DFT results

Compound	Space group	System	Theory	Remark	Θ_D (elastic) [K]	experiment
fcc nickel	-	-	DFT (PBEsol)	-	524.5	Debye temperature = 375 K (coarse-grained)
monoclinic Ga5AlN6	Cm	-	SevenNet-l3i5 (machine-learned potential)	-	616.3	-
tetragonal ordered Zr0.5Hf0.5N	P4/mmm	with the lattice vectors of ZrTiN2	DFT (PBEsol)	-	632.3	-
trigonal BeHgZn2S4	P3m1	-	DFT (PBE)	-	300.0	-
In2AlN3	P3m1	-	DFT (PBEsol)	-	454.3	-
L12 Pd3Fe	-	-	DFT (PBEsol)	-	366.8	-
Ga5BP6	Cm	-	PET-MAD-S 1.6 (machine-learned potential)	-	481.5	-
orthorhombic ordered Ta0.5Nb0.5O2	Pmmm	-	DFT (PBEsol)	-	526.9	-
Mg3SeTe2	P3m1	-	DFT (PBEsol)	-	197.7	-
orthorhombic ordered GaP0.25As0.75	Amm2	with the lattice vectors of Al4PAs3	DFT (PBEsol)	-	352.6	-
monoclinic Ba2LaNbO6	C2/m	-	DFT (PBEsol)	-	342.4	-
monoclinic In6As5Sb	Pm	-	DFT (PBE)	-	222.7	-
wurtzite aluminum phosphide	-	-	DFT-LDA	-	532.1	AlP (F-43m): Debye temperature = 687 K (300 K)
Co	Fm-3m	-	DFT (PBEsol)	-	540.2	Debye temperature = 410 K (cubic)
cubic RhCo3	Pm-3m	-	DFT (PBE)	-	451.0	-
monoclinic In6P2As3Sb	Cm	-	PET-OMAD-S (machine-learned potential)	-	234.7	-
GaAlP2	P-4m2	-	DFT (PBE)	-	472.8	-
tetragonal In5N3As2	I-4m2	-	DFT (PBEsol)	-	254.8	-
tetragonal strontium aluminum niobate	P4/mmm	-	DFT (PBEsol)	-	660.7	-
tetragonal Zr2N2O	I4/mmm	-	DFT (PBEsol)	-	388.8	-
trigonal LiSbS2	P-3m1	-	DFT (PBEsol)	-	311.3	-
orthorhombic manganese selenate	Cmcm	-	DFT (PBEsol)	not the ground state	378.4	-
tetragonal ordered Ge0.25Si0.75	P-4m2	-	DFT (PBE)	-	525.7	-
cubic calcium manganite	Pm-3m	2.5 GPa	DFT (PBEsol)	-	744.5	CaMnO3 (orthorhombic distorted perovskite, Pnma) at ambient pressure: Debye temperature = 490 K (ceramic, calorimetric, from T^3 term, 3-10 K, thermal-relaxation calorimetry)